DFT results

5-layer MoS2 with AbA BcB CaC AbA BcB stacking, sites lettered from the bottom, anions in capitals | r²SCAN+rVV10 (remark: not checked against measurements) | atom-averaged electrostatic potential of layer 5 minus that of layer 4 (counting from the bottom) -62.6 mV | number of electrons transferred per unit area from layer 4 to layer 5 above it 1.79 ×10¹² cm⁻²
amorphous InGaZnO4 with a low mass density of 5.53 g cm⁻³, O atom (bonded to 3 In and 1 Zn; 3.86 Å from the defect) at interstitial H (charge -1; as a hydroxyl; nearest metals In at 2.6 Å, Ga at 2.6 Å, Ga at 3.1 Å, In at 3.3 Å and Ga at 3.4 Å) | HSE06 on r²SCAN geometries (remark: such values missed their lab check; a learned potential made the glass; metals trap two of the electrons, and in HSE06 such forms are almost never as stable as charge +1) | oxygen-17 quadrupolar coupling C_Q 3.85 MHz
m-zirconia, titanium-on-zirconium substitution (TiZr), charge +2, spin 1, about C1 symmetry, nucleus: O with 3 Zr at 2.02 to 2.24 Å, 2.73 Å from the atom with the most spin | HSE06 (remark: a lower, rearranged state exists) | ¹⁷O isotropic hyperfine coupling constant -6.21 MHz | b(¹⁷O) in A∥ = a + 2b 2.98 MHz | e²qQ/h for ¹⁷O -0.85 MHz | asymmetry parameter of the electric-field-gradient (EFG) tensor 0.82 | net unpaired spin inside the atomic Voronoi polyhedron 0.064 electrons | l = 0 projected spin population in the atom's PAW sphere 0.002 electrons
two-atom system of uncharged Si and Hf in free space, lowest electronic state found, head-on collision, by centre-of-mass energy | scalar-relativistic PBE0 (remark: not checked against measurements) | distance of closest approach r0 at E = 300 eV 0.790 Å | distance of closest approach r0 at E = 1000 eV 0.558 Å | distance of closest approach r0 at E = 3000 eV 0.3892 Å
cubic ruthenium aluminide (space group Pm-3m, cubic), silicon-on-aluminum substitution (SiAl) | RPBE + defect scattering theory (remark: not checked against measurements) | dρ_0/dc (c → 0) 0.488 μΩ cm per at.%
Si-Si oxidation in the SiH2(SiH3)-SiH3 silicon cluster model by H2SO5(aq), 3 further explicit waters, etchant at 1 mol/L, its parts already together, one-step oxidation | ωB97M-V/C-PCM//B3LYP-D4 (remark: this method missed its lab check) | Gibbs free energy of the reactant complex relative to the separated reactants at 25 °C 35.0 kJ mol⁻¹ | Gibbs energy of the transition state relative to the separated reactants (2 Si-O bonds form, Si-Si breaks, O-O breaks and 2 H transfers, 25 °C) 145.1 kJ/mol | ΔG of the product complex vs. separated reactants (25 °C) -468.5 kJ mol⁻¹
low quartz (silica), complex of an interstitial hydrogen atom and a fluorine-on-oxygen substitution (H_i–F_O), charge 0, C1 symmetry, atom: the defect's F, with 1 Si as neighbours | r2SCAN | Einstein frequency along the stiffest axis (all other atoms fixed) 711 cm-1 | middle principal Einstein frequency of the atom with the rest of the lattice held fixed 242 cm-1 | lowest vibrational wavenumber from the single-atom partial Hessian (all other atoms frozen) 228 cm-1
Ru(0001) + 4.0 Cl nm⁻² (terrace), etch step *RuCl2 + *Cl → RuCl3(g) (the Ru is an adatom, and takes Cl from the terrace), 1.01 nm² cell | RPBE//r²SCAN+rVV10 (remark: not checked against measurements; a structure isn't fully relaxed; other bonds change too; the open-shell product is less sure) | product desorption energy, starting from its lowest-energy adsorption mode found 2.75 eV
adsorbed SiI3 on CoSi(100) (mixed Co/Si termination, O precoverage 7.7 nm⁻²), 1.17 nm² cell | r²SCAN+rVV10//rev-vdW-DF2 (remark: the same calculation in rev-vdW-DF2 missed its lab check on clean surfaces; the surface itself rearranges; the layer rearranges into a lower form than its reference; the layer has a lower arrangement that the search missed; the slab's lower magnetic state isn't used) | energy of formation from HI(g), SiH4(g) and H2(g) -4.82 eV
cubic indium antimonide (space group F-43m, cubic), C_Sb at the (111) intrinsic stacking fault, charge -1, relative to its site in the bulk on the polar fault's lower-energy side | r²SCAN (VASP) (remark: not checked against measurements; the reference site may not be converged; uncertain by about 0.005 eV from the potential step across the fault) | segregation energy E_seg (negative if favourable) in locally hexagonal stacking, 0.5 Å from the fault centre on the anion-face side 0.061 eV | site energy at 3.3 Å from the fault center toward the cation face (hexagonal stacking) 0.051 eV | segregation energy E_seg (negative if favorable) in locally cubic stacking, 4.3 Å from the fault center on the anion-face side 0.025 eV | E_seg (cubic stacking, 7.1 Å from the fault midplane toward the cation face) 0.022 eV
zinc-blende AlAs (space group F-43m), O on As's site, charge -1, O relaxed off the site, no free-carrier scattering, 1e20 defects/cm³ | r²SCAN + T-matrix and Boltzmann transport (remark: this method missed its lab check on dopants that give free carriers; the defect's scattering is probably a little low) | lattice thermal conductivity (T = 300 K, boundary mean free path Λb = 20 nm) 6.31 W/mK | lattice thermal conductivity (T = 300 K, boundary mean free path Λb = 100 nm) 12.2 W/mK | lattice thermal conductivity (T = 300 K, boundary mean free path Λb = 1000 nm) 20.6 W/mK
cubic carbon (space group Fd-3m, cubic), substitutional copper atom (CuC), with the pure elements as reservoirs | r²SCAN with HSE06 band edges (remark: not converged with the cell's size; not checked against measurements) | formation energy with the Fermi level at midgap 9.15 eV | q minimizing the formation energy E_f(q) at EF = Eg/2 above the VBM 0.00 e
MoOCl4 over Mo(110) half covered by a (2×1) O adlayer in threefold hollows, coverage 0.89 per nm², intact | r²SCAN+rVV10 (remark: partly dissociated, with a bond stretched by over 18%; at best metastable, as a reacted form is lower in r2SCAN+rVV10) | Bader charge on the adsorbate (net, positive for electron loss) -1.13 e | adsorbate-induced work function change 0.80 eV | absolute value of the Hirshfeld magnetic moment on the adsorbate 1.86 μ_B
gaseous VO(OMe)2, name: dimethoxooxovanadium | B2GP-PLYP-D3(BJ)//ωB97X-D3(BJ) (remark: not checked against measurements) | vertical ionization energy 7.54 eV | IE_ad 7.44 eV | VEA 0.40 eV | adiabatic electron affinity Eea 0.84 eV | negative-ion vertical detachment energy 1.37 eV
gas-phase dissociation Ti(SiH3)(OMe)3 → Ti(SiH3)(OMe)2 + OCH3 | r²SCAN-D4//ωB97X-D3(BJ) (remark: not checked against measurements) | bond dissociation energy at 0 K 4.44 eV
gas-phase ion-pair formation e⁻ + iBu → Me2C=CH2⁺ + H⁻ + e⁻, parent molecule: isobutyl radical | PBE0-D3(BJ)//ωB97X-D3(BJ) (remark: not checked against measurements) | thermodynamic threshold energy at 0 K 9.59 eV
beta-Si3N4 (space group P63/m), P on N's site, in its lowest form at each charge | DD-r²SCAN (remark: its two charges lie on unlike sites or axes; not checked against measurements) | transition level (+2/0) above Ev 2.11 eV | pressure coefficient of the energy separation from the VBM up to the (+2/0) level -4 meV/GPa | shift per unit pressure of the (+2/0) trap depth measured from the conduction band edge, EC − ET 18 meV/GPa
the gas-phase dissociative electron attachment e⁻ + GaMe2(NHMe) → GaMe2 + NHMe⁻ | PBE0-D3(BJ)//ωB97X-D3(BJ) (remark: not checked against measurements) | thermodynamic threshold energy at 0 K 3.25 eV
monoclinic (P21/c) ZrO2 with Gd on 6.25% of cation sites and F on 3.12% of anion sites, stress-free, one quasi-random Zr30Gd2O62F2 cell | PBEsol (remark: not checked against measurements) | direction-averaged optical permittivity 5.18
slab model of the orthorhombic Pca21 HfO2 (101) surface (free-standing, 8 cation layers), polar axis c, in-plane lattice relaxed, with areas as cut, with 1 × (OH⁻ added on the positive face and H⁺ added on the negative face) per 36 Å² cell | r²SCAN on r²SCAN+rVV10 geometries (remark: not checked against measurements; sensitive to the arrangement of H) | vacuum level difference between the polar faces (positive minus negative) 0.02 eV
clean Co(0001) surface, MoCl5 adsorbed, 0.84 nm² cell | transition-state theory on optB88-vdW//r²SCAN+rVV10 (remark: not checked against measurements; the adsorbed molecule has a nearly broken bond) | Arrhenius E_des for intact molecular desorption at 250 °C 3.80 eV | lg(k_des/s⁻¹), molecular desorption, T = 150 °C -27.8 | lg(k_des/s⁻¹), molecular desorption, T = 250 °C -19.2 | lg(k_des/s⁻¹), molecular desorption, T = 350 °C -13.3 | lg(k_des/s⁻¹), molecular desorption, T = 450 °C -9.1
diffusion of subsurface F toward the Si-terminated Mo3Si(110) surface, 1.5 F atoms/nm², from its most stable site up to 2.15 Å deep to that on the surface | rev-vdW-DF2 + harmonic transition-state theory (remark: not checked against measurements; the saddle leads to a state with a displaced host atom) | lg(k/s⁻¹) at 200 °C 11.7 | lg(k/s⁻¹) at 300 °C 11.9 | lg(k/s⁻¹) at 400 °C 12.1
aqueous [Mo(NH3)(H2O)5]³⁺ ion, octahedral, quartet | ωB97M-V/SMD//B3LYP-D4 with 12 explicit outer waters | total IAO charge on the outer water molecules 0.84 e
clean Cu(111) surface, bis(ethylcyclopentadienyl)ruthenium adsorbed on a full inhibitor layer of 1-octanethiol (bound by OctSH → C8H17S* + ½ H2; 6.1 per nm²), less one molecule per cell,, 1.48 nm² cell | transition-state theory on rev-vdW-DF2//r²SCAN+rVV10 (remark: not checked against measurements; with estimated vibrations) | lg(k_des/s⁻¹), molecular desorption, T = 150 °C 12.7